Calculated properties

r²SCAN molecular dynamics run on initially bare Al(111), then modified (added H: 7.3 per nm²), recoil ejection of AlH from the surface, kick along the outward normal to the group AlH as a whole, which has 2 Al-Al and 3 Al-H bonds to the surface and whose Al lies 1.58 Å below the highest atom, 0.83 nm² cell at 0 K (remark: this method missed its lab check on differences between elements' cohesive energies; the fragment may still share charge with the slab where its flight was stopped) finished: threshold recoil energy (at which the Al leaves as AlH4) = 3.96 eV